Computed values

Q: What does DFT (PBE) give for Zr<sub>2</sub>CN (P4/mmm) ((100)-plane biaxial strain: +3%)?
A: The N(E) within ~0.2 eV of E<sub>F</sub> is 0.270 states/eV per atom, the avg. Fermi velocity v<sub>F</sub> is 7.745 10⁵ m/s, the strain energy per atom is 34.61 meV per atom and the mean in-plane stress σ<sub>∥</sub> (positive = tensile) is 13.89 GPa.

Task: estimate the DFT (PBEsol) result for TiPtIr<sub>2</sub>Si<sub>4</sub> (Pm) (+3% [001] uniaxial strain).
Answer: N(E) within ~0.2 eV of E<sub>F</sub> 0.457 states/eV per atom, strain energy per atom 6.206 meV per atom and stress along the uniaxial loading direction (positive for tension) 4.242 GPa

Q: What does AM05 give for RuNi<sub>3</sub>Cu<sub>2</sub>Al<sub>4</sub> (P3m1)?
A: The N(E) within ~0.2 eV of E<sub>F</sub> is 0.489 states/eV per atom.

Task: estimate the DFT-LDA result for WMo (Cmme) ((010)-plane biaxial strain: -1%).
Answer: N(E) within ~0.2 eV of E<sub>F</sub> 0.530 states/eV per atom and avg. Fermi velocity v<sub>F</sub> 7.338 10⁵ m/s